Calculated properties

Compound; Space group; System; Method; Remark; Calculated bandgap energy [eV]
orthorhombic EuMnSbF; Pmmn; at p = 1.5 GPa; SOGGA11-X; -; 2.8
tetragonal Sr2AlO3H; I4mm; (110)-plane biaxial strain: +3%; AM05; -; 3.7
monoclinic CsGaSe2; C2/c; -; HSE; -; 3.5
hexagonal magnesium acetylide; P6/mmm; at the lattice parameters of MgB2; DFT-LDA; -; 0.0
monoclinic calcium tungsten oxide; P2/c; -; DD-RSH-CAM; -; 6.1
orthorhombic In5Sb3Te3; Pmm2; -; HSE; -; 0.4
tetragonal Mn2CdZnO4; I-42m; at the lattice parameters of Mg2CdZnO4; HSE; doubtful; 0.3
tetragonal magnesium germanium arsenide; I-42d; at p = 3 GPa; HSE; -; 1.8